Crystal  Space group  System  Functional  Result
Sc2HfO5  C2/c  on the lattice of Lu2HfO5  r²SCAN  mean distance to the nearest neighbour 2.096 Å; mean distance from the Sc site to its 6 nearest neighbours 2.215 Å
rhombohedral SrMgS<sub>2</sub>O<sub>8</sub>  #148  +3% (0001) biaxial strain, out-of-plane dimension fixed  HSE  mean distance to the nearest neighbour 1.646 Å; shortest distance from O to its first shell of neighbours 1.474 Å; longest distance from O to its first shell of neighbours 1.481 Å
tetragonal Ta<sub>4</sub>Cr<sub>3</sub>  #139  constrained to the Ta<sub>4</sub>Mo<sub>3</sub> lattice  GGA-PBEsol  mean distance to the nearest neighbour 2.738 Å; mean distance from the Cr site to its 8 nearest neighbours 2.750 Å
orthorhombic GaAsO<sub>4</sub>  #65  constrained to the AlAsO<sub>4</sub> lattice  r²SCAN  mean distance to the nearest neighbour 1.807 Å; mean distance from the Ga site to its 6 nearest neighbours 1.914 Å